We ran r2SCAN on HSE06 geometries on the N-N pair (N_{O}–N_{O}) in α-alumina [R3̄c, rhombohedral] (charge -1, spin 1/2, about C1 symmetry, nucleus: Al with 2 N at 1.84 to 1.99 Å and 4 O at 1.87 to 2.09 Å, 1.99 Å from the atom with the most spin) (remark: the sign means little, as η is near 1) and found that its ²⁷Al quadrupolar coupling constant is -8.81 MHz.